Computed values

We ran hybrid DFT (HSE06) on ZnAlSbTe (space group Pmm2) and found that its mean atomic volume is 29 Å3/atom.